First-principles data

Formula, Case, Theory, Remark, Log10 of the rate constant of the reaction from the adsorbed state in s⁻¹ (250 °C)
"Cu (111), bare", "reaction Ru(tmm)(CO)3 → Ru(tmm)(CO)2* + CO* (Ru(tmm)(CO)3 = tricarbonyl(trimethylenemethane)ruthenium) at a full inhibitor layer of 1,2,4-triazole (bound by triazole → C2H2N3* + ½ H2; 5.4 per nm²), less one molecule per cell,, 1.48 nm² cell, gas at 10 Pa", transition-state theory on rev-vdW-DF2//r2SCAN+rVV10, "not checked against measurements; a spectator ligand has slipped on or left its metal; from a constrained structure, not a true saddle; the inhibitors move aside, over an unknown barrier; with estimated vibrations", -4.9
"W (110), bare", "reaction SiH3(NiPr2) → SiH2(NiPr2)* + H* (SiH3(NiPr2) = (diisopropylamino)silane) at a full inhibitor layer of aniline (bound by aniline → C6H6N* + ½ H2; 2.7 per nm²), less one molecule per cell,, 1.48 nm² cell, gas at 10 Pa", transition-state theory on optB88-vdW//r2SCAN+rVV10, not checked against measurements; with estimated vibrations, 11.5
bare TiN(100) slab, "reaction [CH3O]* + Ru(chd)(CO)3 → [CH3O]Ru(chd)(CO)2* + CO (Ru(chd)(CO)3 = tricarbonyl(1,3-cyclohexadiene)ruthenium) at a full inhibitor layer of trimethoxy(propyl)silane (bound by Si(nPr)(OMe)3 → SiC5H13O2* + CH3O*; 1.7 per nm²), less one molecule per cell,, 1.78 nm² cell, gas at 10 Pa", transition-state theory on rev-vdW-DF2//r2SCAN+rVV10, not checked against measurements; a spectator ligand has slipped on or left its metal; with estimated vibrations, -13.9
a-HfO2 (6.7 OH/nm²), "reaction O-[C2H6ClSi]* + Hf(NMe2)4 → O-Hf(NMe2)3* + [C2H6ClSi]NMe2 (Hf(NMe2)4 = tetrakis(dimethylamido)hafnium) at a full inhibitor layer of dichlorodimethylsilane (bound by SiMe2Cl2 + H* → SiC2H6Cl* + HCl; 3.3 per nm²), less one molecule per cell,, 1.19 nm² cell, gas at 10 Pa", transition-state theory on rev-vdW-DF2//r2SCAN+rVV10, not checked against measurements; an unconfirmed saddle; one patch of a glass that a learned potential made; with estimated vibrations, -8.1